Calculated properties

## CaV2O5 (Pmmn, no. 59), point defect Ta(V), 1 in every 8 substituted
BEEF-vdW results
remark: doubtful: it includes the strain energy of another functional's geometry
substitution energy: -0.29 eV

## SrAu4In (F-43m, no. 216), point defect K(Sr), doped with 25% potassium
DFT-PBEsol results
remark: doubtful: two programs disagree under PBEsol
refractive index at 193 nm: 1.288

## YPt2Al3 (P-3m1, no. 164), neutral point defect N(i), calculated in a cell of 54 atoms
DFT-PBEsol results
density of states within about 0.4 eV of the Fermi level: 0.355 states/eV per atom

## Hf2AgZn2 (P4/mbm, no. 127), neutral point defect V(Hf), 30-atom simulation cell, with respect to the elemental phases
DFT-r2SCAN results
formation energy: 2.90 eV

## ordered Cd0.25Hg0.75S (P-43m, no. 215)
DFT-PBEsol results
volume: 25.4 Å³/atom

## CsTiTeSe (Cc, no. 9)
DFT (LDA) results
net magnetic moment: 0.25 μB/atom

## LaCu2Au (Cmcm, no. 63)
PET-OMat-S (machine-learned potential) results
formation energy: -0.35 eV/atom

## TaNbAgS4 (P3m1, no. 156)
rVV10 results
formation energy: -0.98 eV/atom